Crystal	Space group	Case	Theory	Calculated band gap [eV]	measured
Nb$_4$Mo$_3$Ru$_2$(10$\bar{1}$0) surface	P$\bar{3}$m1, trigonal	slab thickness = 7.7 Å	r²SCAN	0.00	-
Sc$_3$Au$_2$Ga$_4$(001) surface	C2/m, monoclinic	slab thickness = 21.9 Å	r²SCAN	0.00	-
MgZnO2	P3m1	-	PBEsol+SOC	1.68	Mg0.5Zn0.5O (alloy): band gap 4.5 eV (film)
LiH$_3$SO	C2/m, monoclinic	-	HSE06+D3	5.65	-
Ta$_2$W$_3$(110) surface	P4/mmm, tetragonal	slab thickness = 9.0 Å	HSE	0.00	-
Sc$_3$Ga	-	(10$\bar{1}$0)-oriented slab, ~11 Å thick	r²SCAN	0.00	-
Po$_2$Bi$_2$S	R$\bar{3}$m, rhombohedral	isolated sheet, 2-layer-thick film	HSE06+D3	0.73	-
B-Ta$_2$O$_5$(001) surface	C2/c, monoclinic	slab thickness = 8.1 Å	r²SCAN	3.42	bulk Ta2O5 (phase not stated): band gap 3.9 eV